DFT results

We ran PBE0@PBE on AgH4YO4 in P2/m (on the lattice of AgH4BiO4) and found that its calculated band gap is 4.02 eV.
We ran HSE06 on ordered CuIn₀.₅Al₀.₅O₂ in C2/m, #12 and found that its calculated band gap is 2.40 eV.
We ran PBEsol on ScGaP2O8 in P-4 (-2% biaxial strain in the (001) plane) and found that its volume per atom is 16.7 Å³ per atom.
We ran r2SCAN on Pb2BiTaO6 in P4/mmm and found that its volume per atom is 15.2 Å³ per atom.
We ran SevenNet-l3i5 (machine-learned potential) on MnFeCo3Ni3 in P-4m2 and found that its formation enthalpy is -0.04 eV atom⁻¹.
When open-framework silicon (Si24) is calculated with GW (G0W0 from PBE), the calculated band gap is 1.00 eV. When it is measured, the band gap is 1.3 eV (Si24, orthorhombic, direct, approximate value).
We ran GFN1-xTB (tight binding) on ordered In₀.₅Ga₀.₂₅Al₀.₂₅N in P2₁, #4 (+4.5% shear deformation between [100] and [010]) and found that its lowest optical phonon frequency at Γ (imaginary shown as negative) is 69.04 1/cm.
We ran SCAN on CsCl-type MnPd (remark: doubtful: the cells may differ in a second way, such as a distortion that only some of them made, so their differences needn't come from the stated change) and found that its maximum local spin moment is 4.119 μB. As measured, MnPd (P4/mmm) has an ordered moment of 4.4 μB (for Mn, neutron diffraction).
We ran PBE on trigonal BaSi2 in P-3m1 and found that its electronic density of states near the Fermi level (within about 0.2 eV) is 0.329 states/eV per atom.
We ran PBE+D3(BJ) on Sn₂CdO₃ in Cmm2, #35 and found that its volume per atom is 16.8 Å³ per atom.
We ran PBE on ordered In₀.₇₅Ga₀.₂₅P₀.₅As₀.₅ in Cm, #8 (under biaxial strain of +1% in the (001) plane) and found that its elastic strain energy is 1.502 meV atom⁻¹ and its avg. in-plane stress (+ = tension) is 0.929 GPa.
When HfTi₂MoSi₄ in Pmm2, #25 is calculated with PBEsol, the formation enthalpy is -0.48 eV atom⁻¹.
When In₃Na₅O₄ in C2/m, #12 is calculated with PBEsol, the electronic density of states near the Fermi level (within about 0.4 eV) is 0.232 states/eV per atom.
When Sc₂GaN₃ in I4/mmm, #139 is calculated with PBEsol, the elastic tensor component C33 is 366.4 GPa, the elastic tensor component C44 is 155.4 GPa, the Voigt-Reuss-Hill Poisson ratio ν_VRH is 0.220, the longitudinal wave velocity of the polycrystalline aggregate is 8.793 km/s, the polycrystalline shear wave velocity is 5.268 km/s and the Debye temperature from elastic constants is 787.2 K.
We ran LDA on Sn4PtS2Se8 in P3m1 and found that its calculated band gap is 0.00 eV.
We ran vdW-DF-cx on MgGeO₂ in P4mm, #99 and found that its electron band mass is 0.82 m_0.